Simulation summary

GaZn$_{2}$Sr$_{2}$LiN$_{4}$ [P2$_{1}$/m, #11]; DD-RSH-CAM with spin-orbit coupling; computed band gap 2.60 eV
Si$_{33}$C$_{31}$ [P3m1, #156]; r2SCAN meta-GGA; computed band gap 0.00 eV